Computed values

compound, space group, case, theory, result
La2ZnIrO6, P21/c, "(11-3) surface, ending in O over 3 O", DFT-r2SCAN, outer atoms move out from slab middle (O) -0.20 Å
ε-Cu3Sn, "Pmmn, no. 59", "(010) surface, terminated by half a plane of Cu, with CuSn beneath", DFT-r2SCAN, outer atoms move out from slab middle (Cu) -0.40 Å